Computed values

- MgZnO2 [Cmmm], -0.8% biaxial strain in the (001) plane: DFT (PBE) (remark: without LO-TO splitting) top optical phonon 573 cm-1
- InGaNAs [P3m1]: optB88-vdW (remark: without LO-TO splitting) top optical phonon 565 cm-1
- rock-salt NbN: vdW-DF-cx (remark: without LO-TO splitting) top optical phonon 399 cm-1
- Ni3RhAl4 [Im-3m]: PET-OMat-S (machine-learned potential) (remark: without LO-TO splitting) top optical phonon 367 cm-1